DFT results

When Nb diffusion via vacancies in orthorhombic RhSi (Pnma, orthorhombic) (on Rh's site, paired with a vacancy of Rh, axes b < a < c) is calculated with RPBE on r2SCAN geometries (remark: not checked against measurements; may not be converged with the cell's size), the solute–vacancy binding energy (positive = attractive) is 0.28 eV.

When Ta diffusion via vacancies in tetragonal Al3Nb (I4/mmm, tetragonal) (on Al's site, paired with a vacancy of Al) is calculated with optB86b-vdW on r2SCAN geometries (remark: not checked against measurements), the solute–vacancy binding energy (positive = attractive) is 0.40 eV.

We ran optB86b-vdW on r2SCAN geometries on Cr diffusion via vacancies in orthorhombic IrSi (Pnma, orthorhombic) (on Ir's site, paired with a vacancy of Ir, axes b < a < c) (remark: not checked against measurements) and found that its solute–vacancy binding energy (positive = attractive) is 0.11 eV.

When Rh diffusion via vacancies in trigonal Al3Ni2 (P-3m1, trigonal) (on Al's site, paired with a vacancy of Al) is calculated with r2SCAN (remark: not checked against measurements; the host rearranges differently round the pair and the lone vacancy; in the lowest pair an atom of Ni has filled the Al vacancy and left its own site empty), the solute–vacancy binding energy (positive = attractive) is 0.30 eV.

When Mo diffusion via vacancies in cubic RuSi (Pm-3m, cubic) (on Si's site, paired with a vacancy of Si) is calculated with RPBE on r2SCAN geometries (remark: not checked against measurements), the solute–vacancy binding energy (positive = attractive) is 0.22 eV.

When Mn diffusion via vacancies in hexagonal TaN (P-6m2, hexagonal) (on N's site, paired with a vacancy of N) is calculated with PBEsol on r2SCAN geometries (remark: not checked against measurements), the solute–vacancy binding energy (positive = attractive) is 0.84 eV.

We ran r2SCAN on Bi diffusion via vacancies in cubic ZrN (Fm-3m, cubic) (on N's site, paired with a vacancy of N) (remark: not checked against measurements) and found that its solute–vacancy binding energy (positive = attractive) is 0.26 eV.

When Ge diffusion via vacancies in cubic ZrC (Fm-3m, cubic) (on Zr's site, paired with a vacancy of Zr) is calculated with PBEsol on r2SCAN geometries (remark: not checked against measurements), the solute–vacancy binding energy (positive = attractive) is 3.37 eV.

When Au diffusion via vacancies in hexagonal MoP (P-6m2, hexagonal) (on P's site, paired with a vacancy of P) is calculated with RPBE on r2SCAN geometries (remark: not checked against measurements), the solute–vacancy binding energy (positive = attractive) is 0.07 eV.

We ran r2SCAN on Si diffusion via vacancies in hexagonal VN (P-6m2, hexagonal) (on N's site, paired with a vacancy of N) (remark: not checked against measurements; a structure wasn't relaxed in its final electronic state) and found that its solute–vacancy binding energy (positive = attractive) is 0.57 eV.

When Os diffusion via vacancies in tetragonal Nb4N3 (I4/mmm, tetragonal) (on Nb's site, paired with a vacancy of Nb) is calculated with optB86b-vdW on r2SCAN geometries (remark: not checked against measurements), the solute–vacancy binding energy (positive = attractive) is 0.22 eV.

When Zr diffusion via vacancies in cubic AlRu (Pm-3m, cubic) (starting from Zr on Ru's site and a vacancy of Ru, whose lowest pair has Zr moved to Al's site) is calculated with optB86b-vdW on r2SCAN geometries (remark: not checked against measurements; the host rearranges differently round the pair and the lone vacancy), the solute–vacancy binding energy (positive = attractive) is 0.35 eV.

We ran RPBE on r2SCAN geometries on K diffusion via vacancies in cubic NiSi2 (Fm-3m, cubic) (on Si's site, paired with a vacancy of Si) (remark: not checked against measurements) and found that its solute–vacancy binding energy (positive = attractive) is 1.84 eV.

We ran optB86b-vdW on r2SCAN geometries on Ir diffusion via vacancies in hexagonal HfB2 (P6/mmm, hexagonal) (on Hf's site, paired with a vacancy of Hf) (remark: not checked against measurements; may not be converged with the cell's size) and found that its solute–vacancy binding energy (positive = attractive) is 0.66 eV.

When Sn diffusion via vacancies in hexagonal MoC (P-6m2, hexagonal) (on C's site, paired with a vacancy of C) is calculated with r2SCAN (remark: not checked against measurements), the solute–vacancy binding energy (positive = attractive) is 0.39 eV.

We ran RPBE on r2SCAN geometries on Ge diffusion via vacancies in hexagonal NbN (P-6m2, hexagonal) (on N's site, paired with a vacancy of N) (remark: not checked against measurements; a structure wasn't relaxed in its final electronic state) and found that its solute–vacancy binding energy (positive = attractive) is 0.34 eV.

We ran PBEsol on r2SCAN geometries on Os diffusion via vacancies in trigonal Ta2C (P-3m1, trigonal) (on Ta's site, paired with a vacancy of Ta) (remark: not checked against measurements) and found that its solute–vacancy binding energy (positive = attractive) is 0.34 eV.

When Hf diffusion via vacancies in orthorhombic Mo2C (Pbcn, orthorhombic) (on Mo's site, paired with a vacancy of Mo, axes a < c < b) is calculated with r2SCAN (remark: not checked against measurements), the solute–vacancy binding energy (positive = attractive) is 0.05 eV.

When Y diffusion via vacancies in orthorhombic TiSi2 (Cmcm, orthorhombic) (on Ti's site, paired with a vacancy of Ti, axes a < c < b) is calculated with PBEsol on r2SCAN geometries (remark: not checked against measurements), the solute–vacancy binding energy (positive = attractive) is 0.09 eV.

We ran RPBE on r2SCAN geometries on Bi diffusion via vacancies in hexagonal TaSi2 (P6222, hexagonal) (on Si's site, paired with a vacancy of Si) (remark: not checked against measurements) and found that its solute–vacancy binding energy (positive = attractive) is 0.94 eV.

When V migration by the vacancy mechanism in ZrB2 (P6/mmm) (on Zr's site, paired with a vacancy of Zr) is calculated with r2SCAN (remark: not checked against measurements; may not be converged with the cell's size), the solute–vacancy binding energy (positive = attractive) is 0.31 eV.

We ran PBEsol on r2SCAN geometries on Cr diffusion via vacancies in trigonal V2N (P-31m, trigonal) (on V's site, paired with a vacancy of V) (remark: not checked against measurements) and found that its solute–vacancy binding energy (positive = attractive) is 0.15 eV.

We ran optB86b-vdW on r2SCAN geometries on Bi migration by the vacancy mechanism in Ta2AlC (P63/mmc) (on Al's site, paired with a vacancy of Al) (remark: not checked against measurements; may not be converged with the cell's size) and found that its solute–vacancy binding energy (positive = attractive) is 0.52 eV.

We ran r2SCAN on Be migration by the vacancy mechanism in TiB2 (P6/mmm) (on Ti's site, paired with a vacancy of Ti) (remark: not checked against measurements; may not be converged with the cell's size) and found that its solute–vacancy binding energy (positive = attractive) is 0.01 eV.

We ran optB86b-vdW on r2SCAN geometries on Sn diffusion via vacancies in cubic HfC (Fm-3m, cubic) (on C's site, paired with a vacancy of C) (remark: not checked against measurements) and found that its solute–vacancy binding energy (positive = attractive) is 0.18 eV.

When Fe migration by the vacancy mechanism in WSi2 (I4/mmm) (on W's site, paired with a vacancy of W) is calculated with RPBE on r2SCAN geometries (remark: not checked against measurements; may not be converged with the cell's size), the solute–vacancy binding energy (positive = attractive) is 0.14 eV.

We ran RPBE on r2SCAN geometries on Na diffusion via vacancies in cubic Ni3Si (Pm-3m, cubic) (on Ni's site, paired with a vacancy of Ni) (remark: not checked against measurements) and found that its solute–vacancy binding energy (positive = attractive) is 0.54 eV.

We ran r2SCAN on Sc diffusion via vacancies in cubic Al2Au (Fm-3m, cubic) (on Al's site, paired with a vacancy of Al) (remark: not checked against measurements) and found that its solute–vacancy binding energy (positive = attractive) is 0.14 eV.

When Sb diffusion via vacancies in cubic CoSi2 (Fm-3m, cubic) (on Si's site, paired with a vacancy of Si) is calculated with optB86b-vdW on r2SCAN geometries (remark: not checked against measurements), the solute–vacancy binding energy (positive = attractive) is 0.36 eV.

When Os diffusion via vacancies in cubic TiN (Fm-3m, cubic) (on Ti's site, paired with a vacancy of Ti) is calculated with RPBE on r2SCAN geometries (remark: not checked against measurements), the solute–vacancy binding energy (positive = attractive) is 0.33 eV.

We ran PBEsol on r2SCAN geometries on Re diffusion via vacancies in cubic Al2Pt (Fm-3m, cubic) (on Al's site, paired with a vacancy of Al) (remark: not checked against measurements; a structure wasn't relaxed in its final electronic state) and found that its solute–vacancy binding energy (positive = attractive) is 0.43 eV.

When Pd diffusion via vacancies in tetragonal Ti2N (P42/mnm, tetragonal) (on Ti's site, paired with a vacancy of Ti) is calculated with optB86b-vdW on r2SCAN geometries (remark: not checked against measurements), the solute–vacancy binding energy (positive = attractive) is 0.53 eV.